- SrO in Fm-3m, #225, (111) cleavage, complementary Sr- and O-terminated surfaces, initial interplanar distance 1.49 Å at the cleavage plane: PBEsol on rescaled r²SCAN geometries (remark: not checked against measurements; may depend on the slab's thickness) relaxed cleavage energy (sum over both faces, 1×1 cell) 6.88 J/m^2, rigid decohesion energy (sum over both surfaces, no relaxation) 7.61 J/m^2
- SiH2I adsorbed on Si-terminated IrSi(011) (axes b < a < c) precovered with 2.5 CH2CHCH2 per nm², 1.57 nm² cell: optB88-vdW//rev-vdW-DF2 (remark: the same calculation in rev-vdW-DF2 missed its lab check on clean surfaces) formation energy relative to SiH4(g), HI(g) and H2(g) -2.45 eV
- sinoite (Si2N2O), Mn substituting for Si (MnSi), net magnetization 4 μB (q = -1), 5 μB (q = -2): HSE06 + one-dimensional multiphonon theory (remark: such values missed their lab check badly, and real capture can be far faster) direct multiphonon electron capture cross-section at room temperature, charge state -1 8.2e-24 cm², direct multiphonon electron capture cross-section at 450 K, charge state -1 1.1e-22 cm², direct multiphonon electron capture coefficient at room temperature for the defect in charge state -1 1.4e-16 cm³/s, E_σ for electron capture near 300 K, initial charge state q = -1 0.15 eV
- reaction Ni(tmeda)Cl* + Al(CH3)3Cl* → Ni(tmeda)(CH3)Cl* + Al(CH3)2Cl* on Al-terminated Ni2Al3(10-11), tmeda: tetramethylethylenediamine: harmonic transition-state theory on optB88-vdW//rev-vdW-DF2 (remark: the same calculation in rev-vdW-DF2 missed its lab check on barriers; a bond is so stretched that an adsorbate may be little more than its pieces) log10 of the backward rate constant in site⁻¹ s⁻¹ at 300 °C and unit coverages 4.0
- As vacancy with added Cl near the Al2O3/As-terminated In0.5Ga0.5As(001) interface, at a depth of 1.1 Å in In0.5Ga0.5As, measured from interface 1 between its upper As-terminated (001) face and Al2O3: HSE06 (remark: one site in one model; this method missed its lab check) a_iso (69Ga, atom with the most spin, q = +1) 1799.9 MHz
- the reaction cyclo[CH2CH2CH2CH2CH2CH]* → cyclo[CH2CH2CH2CH2CHCH]* + H* on Ir(100): harmonic transition-state theory on RPBE//rev-vdW-DF2 log10 of the forward rate coefficient in s⁻¹ at 200 °C 8.9, log10 of the forward rate coefficient in s⁻¹ at 300 °C 9.6, log10 of the forward rate coefficient in s⁻¹ at 400 °C 10.1, log10 of the backward rate constant in site⁻¹ s⁻¹ at 300 °C and unit coverages 5.0
- BP in F-43m, #216, pure shear stress on the (111) plane in the [11-2] direction: r²SCAN shear modulus G at small strain 159 GPa
- Al2O3 on Ge(001), Ge dangling bond (backed by three Ge) with added F (charge 0; 0.4 Å into the amorphous Al2O3 from the interface; nearest its centre are F at 0.9 Å, Ge at 0.9 Å and O at 2.1 Å) in a stack: PBEsol on HSE06 geometries (remark: atoms' shifts narrowly missed their lab check; one small model of the interface; the defect has rebonded away from its first site) initial-state Ge 2p binding energy shift due to the defect, for a single atom 3.2 Å from the defect centre 0.12 eV, initial-state O 1s binding energy shift due to the defect, for a single atom 3.3 Å from the defect centre -0.07 eV, initial-state Al 2p binding energy shift due to the defect, for a single atom 3.3 Å from the defect centre 0.28 eV, initial-state O 1s binding energy shift due to the defect, for a single atom 3.5 Å from the defect centre -0.04 eV, initial-state Ge 2p binding energy shift due to the defect, for a single atom 3.6 Å from the defect centre -0.17 eV, defect-induced initial-state O 1s binding-energy shift for one atom 3.7 Å from the defect center (lower-valued of 2 site types at that distance) -0.11 eV
- Ge dangling bond (backed by two Si and one Ge) with added NH2 near the interface of SiO2 on relaxed Si0.25Ge0.75(001), 1.4 angstroms inside the Si0.25Ge0.75 from interface 1: r²SCAN (remark: one site in one model; shallow levels aren't counted; a lower structure may be missing; the passivant also bonds to other atoms; its depth differs with its charge) equilibrium defect charge state across the full band gap of Si0.25Ge0.75 0.00 e
- Si3H8 adsorbed on a silicon-terminated NbSi2(10-12) slab precovered with 5.2 iodine atoms per nm², surface cell area 1.53 nm²: rev-vdW-DF2 (remark: this method missed its lab check on clean surfaces; an adsorbed state may be short-lived; it may split as it lands; it binds differently on the clean surface) weakening of adsorption relative to the clean surface (positive if weaker) 0.97 eV
- freestanding (001)-oriented Hf0.5Zr0.5O2 thin film 8 cation layers thick, cut from the ferroelectric orthorhombic Pca2_1 phase, polar axis: c, ordering: alternate Hf and Zr planes, cell area: 26 Å², adsorbed per face: 2 H2O/cell, positive-to-negative face transfer: 1 H⁺/cell: LDA on r²SCAN+rVV10 geometries (remark: not checked against measurements; rough, as the bare film leaves this phase) ΔE_ads per cell for H2O on the clean film (negative for exothermic adsorption) -7.710 eV
- TiN(111) capped by a complete NH layer at the positions of the next N layer, band of the antisymmetric Mo-O stretch of O bonded to Mo (one mode per cell) at the reacting site after the step N-H* + MoO2Cl2 → N-MoO2Cl* + HCl, cell area 0.9 nm²: rev-vdW-DF2 (remark: an idealized termination; the product may have lower forms) average length of the bonds undergoing the stretching vibration 1.723 Å
- amorphous oxide of Ga and Zn in the atomic ratio 2:1, Zn atom (with a share of the trapped electrons; neighbours O at 1.91, 1.93 and 2.45 Å; nearest metal Ga at 2.39 Å; 2.9 Å from the defect) at interstitial H (charge -1; as a hydroxyl; nearest metals Ga at 2.5 Å, Zn at 2.6 Å, Ga at 2.7 Å, Zn at 2.7 Å and Zn at 2.9 Å): HSE06 on r²SCAN geometries (remark: such values missed their lab check; a learned potential made the glass; metals trap two of the electrons; includes a lasting rearrangement of the glass) ⁶⁷Zn quadrupole coupling constant (C_Q) 45.4 MHz, η_Q 0.32
- a shorted capacitor of wurtzite Al0.75Y0.25N (0001) between Mo(110) electrodes, 8 cation planes thick, ordered alloy with zigzag chains of the rarer cation, bcc Mo strained to fit the film, single domain: PBEsol with a finer k-mesh on r²SCAN+rVV10 geometries (remark: the same calculation in r2SCAN+rVV10 missed its lab check; the electrode is strained by up to 5.1%; an interface reacted; includes any change in the interface's bonding) n-type Schottky barrier for P away from the electrode relative to P toward it -0.68 eV
- step in which adsorbed Hf(NH2)F and adsorbed H react to give adsorbed Hf(NH2) and adsorbed HF on Hf/N-terminated HfN(100): harmonic transition-state theory on rev-vdW-DF2 (remark: this method missed its lab check on barriers; freeing the products takes more than this barrier; the path's real top is probably higher; only an estimate, as no saddle converged; a reactant or product has no intact minimum) log10(k_f/s⁻¹) at 200 °C, per site at unit coverages -19.0, log10(k_f/s⁻¹) at 300 °C, per site at unit coverages -13.1, log10(k_f/s⁻¹) at 400 °C, per site at unit coverages -9.0
- amorphous In-Ga oxide (In:Ga = 1:1), O atom (neighbours Ga at 1.80 Å (which has 4 O), In at 2.05 Å (5 O), In at 2.21 Å (6 O)), defect-free, quenched sample 8: HSE06 ΔSCF on r²SCAN geometries (remark: not checked against measurements; a learned potential made the glass) O 1s XPS binding energy shift vs. the mean over O atoms in the defect-free film -0.02 eV
- a single Re adatom on Si(111), with one Cl on each top Si atom: HSE06//r²SCAN+rVV10 (remark: the same calculation in r2SCAN+rVV10 missed its lab check on barriers; it has partly or wholly broken a bond of the surface; the program warned about an electronic state; assumes that the spin changes freely along the path) E_d (hopping, easiest direction) 0.727 eV
- V_O + N near the interface of a-SiO2 on a-InGaZnO4 (model 2), 0.5 angstroms inside the InGaZnO4 (amorphous) from interface 1: HSE06 (remark: one site in one model; includes a wider rearrangement of the stack; a lower structure may be missing; the passivant doesn't stay bonded at the defect; an unsure charge correction; not checked against measurements) N binding energy with E_F at the valence band edge of a-InGaZnO4 (free-atom reference, positive = bound) 6.94 eV
- BaF2 in Fm-3m, #225, cubic fluorite phase, [110] tensile loading, zero lateral and shear stresses: r²SCAN (remark: past the first instability in r2SCAN) deformation energy ΔE at 32.5% strain in tension 255.6 meV atom⁻¹
- interstitial F at the coincidence interface of Si-terminated CoSi2(111) with Ta-terminated WC-type TaN(0001), one solute atom per 0.86 nm², matched at 7:12 surface cells, rotated by 10.9°, TaN strained by -2.2% and -2.2%: r²SCAN (remark: not checked against measurements; an idealized interface, with no sites tried inside the TaN; the conductor would break within itself first) free-surface segregation energy from its most stable form, which pushes one Co off its site into an interstice, in bulk CoSi2 (negative if bound) (solute on the CoSi2 fracture surface) -3.16 eV
- amorphous oxide of In and Zn in the atomic ratio 1:3, Zn atom (bonded to 4 O at 1.93 to 2.02 Å), defect-free quenched configuration #5: HSE06 on r²SCAN geometries (remark: such values missed their lab check; a learned potential made the glass) ⁶⁷Zn quadrupole coupling constant (C_Q) 29.7 MHz
- α-cristobalite SiO2(101) with 4.9 single silanols per nm², reaction O-Ta(NtBu)(NEtMe)2* + H2O → O-Ta(NtBu)(NEtMe)(OH)* + HNEtMe (co-reactant's ligand exchange; following O-H* + Ta(NtBu)(NEtMe)3 → O-Ta(NtBu)(NEtMe)2* + HNEtMe; the grafted Ta is bonded to one O of the surface), 1.63 nm² cell: transition-state theory on rev-vdW-DF2//r²SCAN+rVV10 (remark: r2SCAN+rVV10 missed its lab check on barriers; a higher saddle may lie on the way; a lower path may exist; the products lie above the transition state; the reference surface relaxed to a lower form) common logarithm of the rate coefficient in s⁻¹ for reaction from the adsorbed state at T = 300 °C 7.7, common logarithm of the rate coefficient in s⁻¹ for reaction from the adsorbed state at T = 400 °C 8.3
- InAl3As4 in P-43m, interstitial Pt, an ordered alloy: DD-RSH-CAM (remark: a lower state may be missing; this method missed its lab check on levels) emission linewidth at room temperature for electron capture by the +1 charge state 0.36 eV
- wurtzite AlN, P substituting for Al (PAl), spin magnetic moments of 1 and 0 μB in charge states +1 and 0, respectively, metastable in charge state +1: DD-r²SCAN (remark: one charge is never the lowest (negative U); such barriers missed their lab check, and real ones can be far lower) electron capture barrier E_b (classical, CCD, initial charge state q = +1) 0.22 eV, Marcus electron-capture barrier, q = +1 0.23 eV, classical hole capture barrier at charge 0 from the configuration coordinate diagram 2.35 eV, Marcus barrier height for hole trapping at the defect with charge 0 0.64 eV
- amorphous La2Si2O7 network, reaction Si-O + CH3OH → Si-OCH3 + H-O of one molecule with one Si-O bond, mean value for 3 representative bonds: r²SCAN+rVV10 (remark: this method missed its lab check on reaction energies; a learned potential made the glass; the search is unsure in glasses with a metal) net reaction energy E_rxn (reference: molecule in vacuum and empty glass matrix, negative values favorable) 1.20 eV
- beta-Ga2O3, Cl substituting for O paired with Mg substituting for Ga (ClO–MgGa), charge +1, spin 1/2, on the O site with 3 Ga at a mean 1.91 Å and the Ga site with 6 O at a mean 2.00 Å, about C1 symmetry, nucleus: O with 3 Ga at 1.84 to 1.95 Å, 3.08 Å from the atom with the most spin: HSE06 p-orbital spin population in the atom's PAW sphere 0.017 electrons
- reaction Ta((CH3)3CN)(N(CH3)2)3* → Ta(CH3C(CH2)(CH3)N)(N(CH3)2)3* + H* on N-terminated ε-TaN(10-11): optB88-vdW//rev-vdW-DF2 (remark: the same calculation in rev-vdW-DF2 missed its lab check) activation energy from the adsorbed reactant 0.52 eV, E_TS − E(gas-phase reactant) -3.79 eV
- O vacancy holding one H in amorphous In-Mg oxide (In:Mg = 5:1), charge +1, with H bonded to In at 1.91 Å, Mg at 2.29 Å, In at 2.33 Å, and 2.75 Å from the nearest O: r²SCAN (remark: a learned potential made the glass; this method's wavenumbers just missed their lab check) highest harmonic wavenumber of H 1226 1/cm, Q_B(H) -0.55 e
- surface reaction Al(CH3)3Cl(ads) + NiCl(ads) → Al(CH3)2Cl(ads) + Ni(CH3)Cl(ads) on Al-terminated NiAl(100): harmonic transition-state theory on rev-vdW-DF2 (remark: this method missed its lab check on barriers; the saddle has no imaginary mode on a rigid slab; close to its periodic image, so may depend on the cell's size) log10 of the backward rate constant in site⁻¹ s⁻¹ at 300 °C and unit coverages 1.0
- PtAl2 in Fm-3m, #225, freestanding nanowire (growth direction [100], diameter 0.94 nm), Al16Pt8 per period, 24 atoms in total: RPBE on rescaled r²SCAN geometries (remark: not checked against measurements) excess energy with respect to bulk at 0 K 0.623 eV atom⁻¹, energy relative to bulk, normalised to the nominal surface area (T = 0 K) 1.34 J/m^2
- otherwise clean Si(001)-2×1, with its top layer of Ge, reaction BCl* → B* + Cl* (decomposition of an adsorbed fragment; the group's Cl moves to a surface Ge atom that is two bonds from its site) bridging the two atoms of one dimer (Ge and Ge), 2.36 nm² cell: rev-vdW-DF2//r²SCAN+rVV10 (remark: not checked against measurements; the reference surface isn't in its lowest form) reaction energy (to the product, at the best site found) 0.10 eV
- substitutional Li on the Mo site in amorphous MoN, averaged over sites: r²SCAN (remark: not checked against measurements; a learned potential made the glass) E_f of the substitutional defect relative to bulk Li and bulk Mo -0.33 eV